First-principles data

(11-20) TaPbSe2 surface (P-6m2), 6.8 Å thick layer
functional: LDA
vacuum work function: 4.48 eV

(001) AuSb2 surface (Pa-3), 13.3 Å thick layer
functional: GGA-PBEsol
vacuum work function: 4.46 eV